First-principles data

orthorhombic SiAs2 (Pbam), (010) surface by r²SCAN+D4 => ionization potential 5.29 eV